4H polytype SiC(112̄0), adsorbed F coverage 18.6 nm⁻² on the initially clean surface, lateral cell area of 1.07 nm² by r2SCAN+rVV10 (remark: a rebuilt layer, which a real surface needn't reach; from a provisional projection) => initial-state average ICOHP of the back bonds to C left unbroken, for surface Si that gains 1 added F neighbors -7.50 eV, ⟨ICOHP⟩ of intact Si–C backbonds, after modification, surface Si with 1 added F -7.26 eV